DFT results

CCSD(T)//PBE0-D3(BJ) run on gas-phase reaction GaMe2(iBu) → GaHMe2 + Me2C=CH2 (remark: the same calculation in ωB97M-V missed its lab check) finished: ΔH‡ (298 K), one step = 125.2 kJ/mol
ωB97M(2)//PBE0-D3(BJ) run on gas-phase reaction Al(C2H5)2(EtCp) → Al(C2H5)2(CH3) + cyclo[C(CH2)CHCHCHCH] (remark: the same calculation in ωB97M-V missed its lab check on main-group barriers; a bond opens before this saddle, over an unknown barrier) finished: enthalpy of activation at 298 K for a single step = 200.9 kJ/mol
ωB97M(2)//PBE0-D3(BJ) run on the gas-phase reaction SiF2(CH3)2 → SiF(CH2)(CH3) + HF (remark: the same calculation in ωB97M-V missed its lab check on main-group barriers; the saddle lies below the separated products) finished: enthalpy of activation at 298 K for a single step = 367.8 kJ/mol
CCSD(T)//PBE0-D3(BJ) run on gas-phase reaction ZrCp(NMe2)3 + HF → ZrF(NMe2)3 + CpH (remark: not checked against measurements; the barrier from the reactants' complex may be much higher) finished: single-step enthalpy of the transition state relative to separated reactants at 298 K = 44.6 kJ/mol
r2SCAN-D4//PBE0-D3(BJ) run on gas-phase reaction Cd(OEt)2 → Cd(OH)(OEt) + C2H4 (remark: not checked against measurements) finished: ΔH‡ (298 K), one step = 219.8 kJ/mol
r2SCAN-D4//ωB97X-D3(BJ) run on gas-phase addition of CH3OH to RuO4 to form RuO2(OHCH2O)(OH) (remark: not checked against measurements; spin-contaminated) finished: enthalpy of the singlet transition state relative to the separated reactants at 298 K = 43.3 kJ/mol
r2SCAN-D4//PBE0-D3(BJ) run on gas-phase reaction CH3CH2NHCH3 → CH3NH2 + C2H4 (remark: the same calculation in ωB97M-V missed its lab check on main-group barriers) finished: enthalpy of activation at 298 K for a single step = 265.2 kJ/mol
ωB97M-V//ωB97X-D3(BJ) run on gas-phase abstraction Ni(tmeda)Cl2 + CH3 → Ni(CH3N(CH2)CH2CH2N(CH3)CH3)Cl2 + CH4, tmeda: tetramethylethylenediamine (remark: this method missed its lab check on activation energies; spin-contaminated) finished: 298 K activation enthalpy for the doublet channel measured from the separated-reactant asymptote = 111.9 kJ/mol